Computed values

DFT (PBEsol) run on NiRhH2 (R-3m) finished: min ω_opt(Γ) = 124 cm-1, ω_max(Γ) without LO-TO splitting = 890 cm-1, vibrational frequency of hydrogen moving in phase with its own copies = 589 cm-1
DFT (PBEsol) run on La2Ru2I (P63/mmc) finished: min ω_opt(Γ) = 25 cm-1, ω_max(Γ) without LO-TO splitting = 171 cm-1